DFT results

AlBP2 in C2/m was studied in PET-OMAD-S (machine-learned potential) (remark: doubtful: it includes the strain energy of another functional's geometry), where its formation energy per atom equals -0.20 eV/atom. As2BaMnNb in I-4m2 was studied in PBE (remark: doubtful: it includes the strain energy of another functional's geometry), where its formation energy per atom equals -0.66 eV/atom. Within LDA, AlGaP2 in R3m is found to have a formation energy per atom of -0.34 eV/atom. Within rev-vdW-DF2, In2Ga2S2TeSe in P3 (remark: doubtful: it includes the strain energy of another functional's geometry) is found to have a formation energy per atom of -0.51 eV/atom. Within PBE+U, Cr2K2O7Pb2 in P-3 is found to have a formation energy per atom of -1.86 eV/atom. K2AgCoF6 in Fm-3m was studied in PBE (remark: doubtful: it includes the strain energy of another functional's geometry), where its formation energy per atom equals -2.07 eV/atom. MoGa2 in P63/mmc was studied in PET-MAD-S 1.6 (machine-learned potential), where its formation energy per atom equals 0.27 eV/atom. Within r²SCAN, PdSi2Ti in Pmmm is found to have a formation energy per atom of -0.48 eV/atom. Within PBE, AgHf2O6Sc in I-42m (remark: doubtful: it includes the strain energy of another functional's geometry) is found to have a formation energy per atom of -2.74 eV/atom. Within r²SCAN, BrNPd2 in P4_2 (remark: doubtful: it includes the strain energy of another functional's geometry) is found to have a formation energy per atom of 0.34 eV/atom. InN3Y2 in Immm was studied in PBE, where its formation energy per atom equals -1.04 eV/atom. Bi4PO4I in C2/m was studied in MACE-MPA-0 (machine-learned potential), where its formation energy per atom equals -0.93 eV/atom. Within rev-vdW-DF2, BrNi2P in P-6m2 is found to have a formation energy per atom of 0.05 eV/atom. AlGaPt8Y2 in Cmmm was studied in PBE (remark: doubtful: it includes the strain energy of another functional's geometry), where its formation energy per atom equals -0.91 eV/atom. Within LDA, MgZnSeTe in R3m (remark: doubtful: it includes the strain energy of another functional's geometry) is found to have a formation energy per atom of -0.61 eV/atom. TiMo2WS8 in P3m1 was studied in PBEsol (remark: doubtful: it includes the strain energy of another functional's geometry), where its formation energy per atom equals -1.05 eV/atom. Within r²SCAN, GaInO2 in P-6m2 (remark: doubtful: it includes the strain energy of another functional's geometry) is found to have a formation energy per atom of -1.39 eV/atom. Within revPBE, CuGaInO4 in R3m (remark: doubtful: it includes the strain energy of another functional's geometry) is found to have a formation energy per atom of -1.15 eV/atom. MoRuTi2 in P4/mmm was studied in PBEsol, where its formation energy per atom equals -0.42 eV/atom. GaIn3 in Cmmm was studied in r²SCAN, where its formation energy per atom equals 0.07 eV/atom. NSiVZr in R3m was studied in LDA, where its formation energy per atom equals -1.04 eV/atom. α-cristobalite SiO2 in P41212 was studied in PBE, where its formation energy per atom equals -2.78 eV/atom. Experiment gives it a formation enthalpy of -909.5 kJ/mol (α-cristobalite, 298 K). Ga3N2Sb in P3m1 was studied in LDA (remark: doubtful: it includes the strain energy of another functional's geometry), where its formation energy per atom equals -0.39 eV/atom. Within WC, AgNaO in I4/mmm (remark: doubtful: it includes the strain energy of another functional's geometry) is found to have a formation energy per atom of -0.79 eV/atom. La3MnNi3 in Cmcm was studied in PBE, where its formation energy per atom equals -0.22 eV/atom. Within PBE+U, B6Eu2Rh8Sr in Fmmm is found to have a formation energy per atom of -0.57 eV/atom. Al3GaN6Y2 in P3m1 was studied in PET-OMAD-S+D3(BJ) (machine-learned potential), where its formation energy per atom equals -1.27 eV/atom. Within PBE, KScBiTaO6 in P4mm is found to have a formation energy per atom of -2.19 eV/atom. GaIn3Se2Te2 in F222 was studied in PET-MAD-S 1.6 (machine-learned potential), where its formation energy per atom equals -0.41 eV/atom. Within SCAN, AgLiSb2Sn in P-4m2 (remark: doubtful: it includes the strain energy of another functional's geometry) is found to have a formation energy per atom of -0.16 eV/atom. wurtzite InP in P6_3mc was studied in r²SCAN, where its formation energy per atom equals -0.37 eV/atom. Experiment gives InP (F-43m) a formation enthalpy of -88.7 kJ/mol (298 K). Within AM05, Pt2AuSn in Fm-3m (remark: doubtful: it includes the strain energy of another functional's geometry) is found to have a formation energy per atom of -0.18 eV/atom.